First-principles data

Q: What does r²SCAN+rVV10 give for an antiparallel HfS2 homobilayer with an interlayer registry midway between AbC AcB and AbC BaC (site order bottom to top, uppercase = anion, E_ext = D/ε0 along +z (up), fixed ions) (remark: not checked against measurements)?
A: The energy relative to AbC AcB stacking at -2 V/nm is 11.32 meV per unit cell, the energy relative to AbC AcB stacking at -1 V/nm is 11.57 meV per unit cell, the energy relative to AbC AcB stacking at -0.4 V/nm is 11.70 meV per unit cell, the energy relative to AbC AcB stacking at 0 V/nm is 11.79 meV per unit cell, the energy relative to AbC AcB stacking at 0.4 V/nm is 11.87 meV per unit cell and the energy relative to AbC AcB stacking at 1 V/nm is 11.98 meV per unit cell.

Task: estimate the r²SCAN+rVV10 result for an antiparallel HfSe2 homobilayer with an interlayer registry midway between AbC AcB and AbC BaC (site order bottom to top, uppercase = anion, E_ext = D/ε0 along +z (up), fixed ions) (remark: not checked against measurements).
Answer: energy relative to AbC AcB stacking at -2 V/nm 12.07 meV per unit cell, energy relative to AbC AcB stacking at -1 V/nm 12.52 meV per unit cell, energy relative to AbC AcB stacking at -0.4 V/nm 12.78 meV per unit cell, energy relative to AbC AcB stacking at 0 V/nm 12.94 meV per unit cell, energy relative to AbC AcB stacking at 0.4 V/nm 13.10 meV per unit cell and energy relative to AbC AcB stacking at 1 V/nm 13.33 meV per unit cell

Task: estimate the r²SCAN+rVV10 result for an antiparallel SnS2 homobilayer with an interlayer registry midway between AbC AcB and AbC BaC (site order bottom to top, uppercase = anion, E_ext = D/ε0 along +z (up), fixed ions) (remark: not checked against measurements).
Answer: energy relative to AbC AcB stacking at -2 V/nm 16.31 meV per unit cell, energy relative to AbC AcB stacking at -1 V/nm 16.36 meV per unit cell, energy relative to AbC AcB stacking at -0.4 V/nm 16.39 meV per unit cell, energy relative to AbC AcB stacking at 0 V/nm 16.40 meV per unit cell, energy relative to AbC AcB stacking at 0.4 V/nm 16.42 meV per unit cell and energy relative to AbC AcB stacking at 1 V/nm 16.45 meV per unit cell